DFT-PBEsol run on Si5GeN8 (space group Pm) (remark: doubtful: it includes the strain energy of another functional's geometry) finished: enthalpy of formation = -1.08 eV/atom
DFT-PBE run on Cu2OS (space group R-3m) finished: enthalpy of formation = -0.22 eV/atom
rSCAN run on Ru2N (space group P42/mnm) (remark: doubtful: it includes the strain energy of another functional's geometry) finished: enthalpy of formation = 0.38 eV/atom
DFT-r2SCAN run on CoPtPd2Si4 (space group Pm) (remark: doubtful: it includes the strain energy of another functional's geometry) finished: enthalpy of formation = -0.55 eV/atom